crystal & space group & system & functional & remark & surface energy [J/m2] \\
\hline
monoclinic Nd$_2$NiPtO$_6$ (011) & P2$_1$/c & - & r2SCAN & - & 1.54 \\
monoclinic Cr$_2$FeP$_3$ (11$\bar{1}$) & P2$_1$/c & - & r2SCAN & - & 1.37 \\
Co6RhPt & Fm-3m & (211) surface & r2SCAN & - & 2.42 \\
tetragonal Ni$_2$CrO$_5$ (103) & I4$_1$/amd & - & r2SCAN+U & - & 0.83 \\
kesterite copper zinc germanium sulfide & No. 82 & (112) facet & r2SCAN & may be polar & 0.61 \\
Ti4MnN2 & Cmcm & (011) surface & r2SCAN & - & 2.20 \\
Ba2PaVO6 & Fm-3m & (100) surface & r2SCAN & - & 1.12 \\
tetragonal Mn$_2$CoSi (113) & P4/nmm & - & r2SCAN & - & 1.89 \\
tetragonal KTlHg$_2$Te$_4$ (211) & I$\bar{4}$2m & - & r2SCAN+rVV10 & perhaps lowered by a distortion & 0.20 \\
orthorhombic ZnAlCrO$_4$ (110) & Imma & - & r2SCAN+U & may be polar & 2.05 \\
tetragonal V$_5$Rh$_3$ (101) & P$\bar{4}$m2 & - & r2SCAN & - & 2.78 \\
tetragonal Cr$_3$Mn$_2$ (102) & I4/mmm & - & r2SCAN+rVV10 & - & 2.43 \\